DFT results

We ran r²SCAN+rVV10 on single W atom on freestanding 1T-PtS2 monolayer with two S vacancies at nearest sites on opposite faces (at its adsorption site) (remark: this method missed its lab check) and found that its out-of-plane distance from the centre plane of the sheet is 0.40 angstrom.
We ran r²SCAN+rVV10 on single Fe atom on freestanding 1T-SnS2 monolayer with two S vacancies at nearest sites on opposite faces (TS for passing through the sheet) and found that its out-of-plane distance from the centre plane of the sheet is 0.11 angstrom, its Bader charge of Fe is 0.55 e, its atomic moment of iron by Hirshfeld analysis is 3.13 Bohr magnetons, its total magnetisation is 4 Bohr magnetons, its distance of closest approach between Fe and S atoms is 2.14 angstrom and its distance of closest approach between Fe and Sn atoms is 2.45 angstrom.